| Crystal | Symmetry | Functional | E<sub>f</sub> [eV atom⁻¹] |
|---|---|---|---|
| AgTi<sub>3</sub> | No. 139 | AM05 | 0.06 |
| Rb2HgO2 | I4/mmm | LDA | -1.20 |
| Y2ScInN4 | R-3m | PET-MAD-S 1.6 (machine-learned potential) | -1.53 |
| InBN2 | P-4m2 | PET-OMAD-S (machine-learned potential) | -0.10 |